With GGA-PBEsol, we obtain for antipolar orthorhombic (Pbca) ZrO2 with Al on 6.25% of the cation sites and Ta on 6.25% of the cation sites (clamped to the polar phase's (001) plane at -2% biaxial strain, in its own lowest orientation, one quasi-random Zr28Al2Ta2O64 cell) (remark: not checked against measurements) a min(apc, bpc, cpc) of 4.912 Å, an intermediate pseudo-cubic cell parameter of 5.152 Å and a long-axis lattice parameter of the pseudocubic cell of 5.215 Å.